Simulation summary

- Zr2Pt2GaAs (I-42d), interstitial H: r²SCAN interstitial hydrogen binding energy -1.19 eV, relaxation volume of one H interstitial 1.5 Å³, difference in total cell magnetic moment (with minus without one interstitial H atom) 0.00 Bohr magnetons